Calculated properties

the reaction H2* → 2 H* on Mo(110) precovered with 2.3 PhEt per nm², 1.75 nm² cell, PhEt: ethylbenzene / r2SCAN+rVV10//rev-vdW-DF2 (remark: not checked against measurements; it may split as it lands) / reaction energy with each species adsorbed separately: -1.04 eV
glassy InGaZnO4, O atom (bonded to 2 In and 1 Ga; 1.56 Å from the defect) at an O vacancy (charge +2; the missing O was bonded to 1 In, 1 Ga and 1 Zn; nearest metals In at 2.2 Å, Ga at 2.4 Å, Zn at 2.7 Å, Zn at 2.8 Å and In at 3.2 Å) / r²SCAN (remark: such values missed their lab check; a learned potential made the glass) / ¹⁷O C_Q: 6.14 MHz / quadrupolar asymmetry: 0.49
α-quartz SiO2 (P3221), C on O's site, charge +1, spin 1/2, about C1 symmetry, nucleus: Si with 3 O at 1.58 to 1.86 Å and 1 C at 1.84 Å, part of the defect, 1.84 Å from the atom with the most spin / HSE06 (remark: this charge is never the stable one; the isotropic part lacks core polarization) / weakest principal silicon-29 hyperfine coupling: 50.7 MHz / ²⁹Si hyperfine parameter A2 (principal values ordered by magnitude): 57.3 MHz / ²⁹Si principal hyperfine coupling constant of largest magnitude: 62.1 MHz
Ca-doped polar orthorhombic ZrO2 (Pca2₁) with Ca on 3.12% of cation sites and charge-compensating vacancies on 1.56% of O sites, (111) film, -1% biaxial strain, one Zr31CaO63 SQS / LDA (remark: not checked against measurements) / lattice parameter a: 5.192 Å / b: 5.006 Å / c-axis lattice parameter: 5.035 Å
decomposition of adsorbed SiI2 to adsorbed SiI and adsorbed I on silicon-terminated TiSi(210) (indexed with b < c < a) / RPBE//rev-vdW-DF2 (remark: a bond is so stretched that an adsorbate may be little more than its pieces; the top lies below the separated reactants or products) / ETS − EIS, with the adsorbed reactant as initial state: 0.05 eV
gaseous HOBr⁻, doublet, in loosely held pieces, anion of: hypobromous acid / ωB97X-D3(BJ) / Hirshfeld charge q(O): -0.28 e / Hirshfeld charge q(H): 0.09 e / Hirshfeld charge q(Br): -0.81 e / Hirshfeld spin population on the O atom: 0.96 / Hirshfeld spin population on the H atom: 0.04 / Hirshfeld spin population on the Br atom: 0.00
gas-phase reaction Ta(NEt)F3 → Ta(NEt)F2 + F / PBE0-D3(BJ) / d_reactant(Ta-F), leaving ligand: 1.872 Å / total Mayer-Wiberg bond order to the leaving ligand: 0.78 / inverse compliance constant of the breaking bond: 447 N/m / net Bader charge on the leaving group in the reactant: -0.69 e / electronic dissociation energy to unrelaxed fragments: 643 kJ mol⁻¹
adsorbate-free Si(100) with buckled Si-Si dimers in a p(2×2) arrangement, C atom (bonded to 3 H and N; one of 6 alike) of intact adsorbed ZrCp(NMe2)3, areal coverage of 0.85 per square nanometer / r2SCAN+rVV10 (remark: partly dissociated, with a bond stretched by over 18%) / minimum C–H bond length: 1.09 Å / longest C–H bond length: 1.10 Å / C–N bond length: 1.46 Å / vertical distance above the highest heavy atom of the adsorbate-free surface: 4.3 Å
the gas-phase reaction MoO2Br2 + cyclo[OSiH2OSiH2OSiH2OSiH2] → MoO2(OSiH2OSiH2OSiH2OSiH2Br)Br, second reactant: a molecular model of a siloxane ring of four Si; surface modeled: silica / PW6B95-D3(BJ)//ωB97X-D3(BJ) (remark: not checked against measurements) / ΔHr(T = 298 K): -1.6 kJ mol⁻¹
c-indium(III) oxide, nickel substitutional on indium, charge 0, spin 1/2, on the In site with 6 O at a mean 2.18 Å, about Ci symmetry, nucleus: In with 6 O at 2.12 to 2.24 Å, 3.79 Å from the atom with the most spin, mean of 2 alike / HSE06 (remark: the isotropic part lacks core polarization) / isotropic part of the ¹¹⁵In hyperfine interaction: 24.9 MHz / anisotropic ¹¹⁵In hyperfine interaction constant b (A∥ = a + 2b): -0.28 MHz
3C-silicon carbide (F-43m, cubic), zinc interstitial / DD-RSH-CAM + a hydrogenic model with r2SCAN's band mass (remark: a lower state may be missing; this method missed its lab check) / (+2/+1) CTL above the VBM: 2.27 eV / (+2/+1) CTL below the CBM: 0.17 eV / (+1/0) CTL above the VBM: 2.40 eV / (+1/0) CTL below the CBM: 0.04 eV
H-terminated Si(001)-(2×1) except at the reaction site, reaction Cl* + H* → HCl(g) (recombinative desorption) at the two atoms of one dimer (Si-Cl and Ge-H), in-plane supercell area 2.36 nm² / rev-vdW-DF2//r2SCAN+rVV10 (remark: r2SCAN+rVV10 missed its lab check on barriers; no saddle was found) / barrier height: 2.38 eV
orthorhombic Pca2_1 HfO2:Al (6.25% of cation sites) with compensating vacancies on 1.56% and additional uncompensated vacancies on 1.56% of the O sites, zero pressure, one Hf30Al2O62 SQS / HSE06 (remark: not checked against measurements) / mean static dielectric constant at fixed strain: 21.8 / average high-frequency dielectric constant ε∞: 4.48 / κ along the long axis a (static, fixed strain): 18.8 / ε22(0), electronic plus ionic, at fixed strain: 22.7 / static relative permittivity εr along the polar c-axis at constant strain: 23.8
gaseous SeI3, name: selenium triiodide / CCSD(T)//ωB97X-D3(BJ) (remark: not checked against measurements) / ionization energy without geometry relaxation: 7.95 eV / ionization energy (adiabatic): 7.50 eV / adiabatic electron affinity (EA_a): 3.81 eV
YAl3N4 (Cm, monoclinic), copper substitutional on aluminum, ordered alloy, Wyckoff position 2a, coordinated by 4 N at an average distance of 1.96 Å / r²SCAN / distance between Cu and its nearest neighbor N in the +4 charge state: 1.85 Å / copper displacement from the lattice site in the +4 charge state: 0.76 Å / distance between Cu and its nearest neighbor N in the +3 charge state: 1.86 Å / copper displacement from the lattice site in the +3 charge state: 0.64 Å / distance between Cu and its nearest neighbor N in the -1 charge state: 1.94 Å / copper displacement from the lattice site in the -1 charge state: 0.54 Å
m-zirconium dioxide, bismuth substitutional on zirconium, charge +1, atom: Zr with 7 O at 2.05 to 2.30 Å, 3.5 Å from the defect / PBEsol ΔSCF on r2SCAN geometries (remark: such values missed their lab check, which had only other elements) / Zr 3d core-level shift (CLS) referenced to the ideal bulk crystal: 0.20 eV
amorphous In-Ga-Zn oxide (In:Ga:Zn = 2:2:1), Zn atom (bonded to 4 O; 3.74 Å from the defect) at interstitial H (charge -1; as a hydroxyl; nearest metals Zn at 2.5 Å, Ga at 2.5 Å, In at 2.8 Å, Zn at 2.8 Å and In at 3.0 Å) / r²SCAN (remark: such values missed their lab check; a learned potential made the glass; metals trap two of the electrons, and in HSE06 such forms are almost never as stable as charge +1) / QCC C_Q for Zn-67: -16.4 MHz / quadrupolar asymmetry: 0.72
AlI4 adsorbed on Al/Sc-terminated Al3Sc(111) / RPBE//rev-vdW-DF2 (remark: the same calculation in rev-vdW-DF2 missed its lab check; some starts fell apart, so it may be short-lived) / formation energy (reference species: Al(s), HI(g), H2(g)): -4.62 eV
pair of neutral Ne and Si atoms in vacuum, lowest-energy state found, μ > 0 for Si(δ+) polarity / scalar-relativistic r2SCAN / μ(R = 0.8 Å): -3.69 D / μ(R = 0.9 Å): -3.95 D / μ(R = 1 Å): -4.06 D / μ(R = 1.1 Å): -4.05 D / μ(R = 1.2 Å): -3.93 D / μ(R = 1.3 Å): -3.73 D
HfO2 in the monoclinic P21/c phase with cation-site fractions of 6.25% La and 3.12% Si and a compensating O-site vacancy fraction of 1.56%, zero pressure, one Hf29La2SiO63 SQS / r2SCAN+rVV10 / Bader charge of La (average): 2.14 e / Bader charge of Hf (average): 2.72 e / Bader charge of Si (average): 3.31 e / Bader charge of O (average): -1.37 e
aqueous-phase Si–H scission of SiF3-H by the HF2⁻ ion, 1 M etchant, 3 more waters treated explicitly, associative channel / PBE0-D3(BJ)/SMD//B3LYP-D4 (remark: this method missed its lab check; the change with temperature is unreliable; rough, as its top isn't a saddle) / lg(k/s⁻¹) per bond from Eyring theory at 80 °C and c(etchant) = 1 mol/L: 6.9
bare C54-phase TiSi2(001), surface Ti atom (bonded to 6 Si, and to O and C of the adsorbate; level with the adsorbate-free surface's top heavy atom) beside reacted CoCp(CO)2 (split into C5H5Co (on Si and Ti), CO (on Ti) and CO (on Si and Ti)), areal coverage of 0.64 per square nanometer / RPBE ΔSCF on r2SCAN+rVV10 geometries (remark: its lab check passed, but had no case like this; the thin slab distorts; the surface is metastable, as it has a lower form; its calibration, in a metal, may not carry over; other products may be lower) / Ti 2p3/2 core-level binding energy (CLBE, Fermi-level reference, aligned to one measured peak): 454.00 eV
amorphous In-Ga-Zn oxide (In:Ga:Zn = 1:2:1), O atom (bonded to 1 Ga and 2 Zn at 1.80 to 1.97 Å), defect-free, quenched sample 2 / r²SCAN (remark: such values missed their lab check; a learned potential made the glass; the sign means little, as η is near 1) / ¹⁷O C_Q: -4.16 MHz / quadrupolar asymmetry: 0.94
a-In–Ga–Zn–O with cation ratio In:Ga:Zn = 1:4:1, O atom (neighbours Ga at 1.82 Å (which has 4 O), Ga at 1.85 Å (3 O), Zn at 1.89 Å (4 O); 2.93 Å from the defect) at an O vacancy (charge +1; the missing O was bonded to 1 In and 2 Ga; nearest metals Ga at 1.7 Å, Ga at 2.2 Å, In at 2.5 Å, Ga at 3.1 Å and Ga at 3.4 Å) / LAK on r2SCAN geometries (remark: a learned potential made the glass; this form is never the stable one in HSE06) / s-projected atomic spin population (PAW sphere): 0.006 electrons / p component of the local spin magnetization in the PAW sphere: 0.063 electrons